## self-trapped-hole peroxide state (q = +2) in a-In-Ga-Zn-O with In:Ga:Zn = 5:1:6, mean of sites at the valence band edge
HSE06 (relaxed in HSE06) results
remark: a learned potential made the glass; not checked against measurements, and a related check on crystals missed
effective electron–electron correlation energy U: -0.88 eV

## gas-phase reaction TiCp2Cl2 + HF → TiCp2FCl + HCl
transition-state theory on PBE0-D3(BJ) results
remark: not checked against measurements; the barrier from the reactants' complex may be much higher
log10 of the reaction frequency per molecule (s⁻¹) in 100 Pa of co-reactant at 200 °C: -2.7
log10 of the reaction frequency per molecule (s⁻¹) in 100 Pa of co-reactant at 300 °C: -1.8
log10 of the reaction frequency per molecule (s⁻¹) in 100 Pa of co-reactant at 400 °C: -1.1

## gaseous Cu(acac)(NCMe)⁺, cation of: (acetonitrile)(acetylacetonato)copper
ωB97M-V//ωB97X-D3(BJ) results
ground-state multiplicity: 2

## gaseous GeH2(PH3)⁻, doublet, in loosely held pieces, anion of: dihydrido(phosphine)germanium
ωB97X-D3(BJ) results
Hirshfeld charge on Ge: -0.55 e
Hirshfeld spin population ρ_spin(Ge): 0.85

## Pb2ZrTiO6 [R3m], Zn on Ti's site
HSE06 results
remark: this charge state isn't settled
minimum Zn–O interatomic distance in charge state +2: 1.95 Å
distance of the Zn atom from the lattice site, charge +2: 0.17 Å
minimum Zn–O interatomic distance in charge state -2: 2.03 Å
distance of the Zn atom from the lattice site, charge -2: 0.01 Å

## vapor-phase conversion of AlF₃ to Al(N(CH₃)₂)F₂ by ligand exchange with SiH₃N(CH₃)₂ (byproduct SiH₃F)
collision-limit rate theory on PBE0-D3(BJ)//ωB97X-D3(BJ) results
remark: not checked against measurements; no saddle was found, and the real rate may be far lower; the pair may be trapped as a complex
decadic logarithm of an upper limit on the reaction rate constant in cm³ per molecule per second at 100 °C in the high-pressure limit: -10.1
decadic logarithm of an upper limit on the reaction rate constant in cm³ per molecule per second at 200 °C in the high-pressure limit: -10.1
decadic logarithm of an upper limit on the reaction rate constant in cm³ per molecule per second at 300 °C in the high-pressure limit: -10.0
decadic logarithm of an upper limit on the reaction rate constant in cm³ per molecule per second at 400 °C in the high-pressure limit: -10.0

## step NH₃* + I* → NH₂* + HI* on the Al-terminated (001) facet of the θ phase of CuAl₂
harmonic transition-state theory on r2SCAN+rVV10//rev-vdW-DF2 results
remark: the same calculation in rev-vdW-DF2 missed its lab check on barriers; the barrier may be too low, as DFT didn't follow the whole path; a lower minimum lies just before the saddle
log10 k_fwd (s⁻¹ per site, unit coverages) at 200 °C: -6.3
log10 k_fwd (s⁻¹ per site, unit coverages) at 300 °C: -2.6
log10 k_fwd (s⁻¹ per site, unit coverages) at 400 °C: -0.1

## Ru(0001), with a quarter layer of O in hcp hollows (2×2), etch step HF(g) → F (on 1 Ru) + H (on 1 O) (HF splitting its H-F bond, starting over Ru and O), 1.01 nm² cell
RPBE//r2SCAN+rVV10 results
remark: not checked against measurements
binding energy of the reactant on the surface before reaction (negative if bound): -0.03 eV
reaction energy referenced to the separated reactants: 0.09 eV